crystal  space group  method  result
Li2RhAs  F-43m  r2SCAN meta-GGA  average 700–1350 nm optical absorption per particle volume for a small spherical nanoparticle in water 8.1 μm² per μm³; average 400–700 nm optical absorption per particle volume for a small spherical nanoparticle in water 43.8 μm² per μm³
NaPb$_2$BiO$_6$  #146  r2SCAN meta-GGA  average volume per atom 14 Å³/atom
BiNbHTe  R3m  r2SCAN meta-GGA  net spin moment 0.1 μB/atom
GeP$_2$ (germanium diphosphide)  #113  r2SCAN+rVV10, averaged at 300 K  average hole effective mass 0.40 m₀
BaAgGe  P63/mmc  r2SCAN meta-GGA  net spin moment 0.0 μB/atom
Y$_7$C$_3$OI$_6$  #51  r2SCAN+rVV10  average volume per atom 28 Å³/atom
In$_6$Te$_2$Se$_7$  #8  HSE06 hybrid DFT  calculated E$_g$ 1.6 eV
Hg$_2$GeSe$_2$S$_2$  #5  r2SCAN meta-GGA  average volume per atom 26 Å³/atom
Cu2ZnSbSe4  I-42m  r2SCAN meta-GGA  calculated density 5.51 g/cm3; E$_{hull}$ (compound itself excluded from the hull) 69 meV per atom; cohesive energy 3.06 eV atom⁻¹; density of states at the Fermi level 0.44 per eV per atom
TlSe-type InGaTe2  I4/mcm  r2SCAN meta-GGA  E$_f$ -0.4 eV atom⁻¹
HfCo$_2$Si$_2$  #139  r2SCAN meta-GGA  average volume per atom 13 Å³/atom
Pb$_2$VO$_2$(SeO$_3$)$_2$Cl  #4  r2SCAN meta-GGA  net spin moment 0.0 μB/atom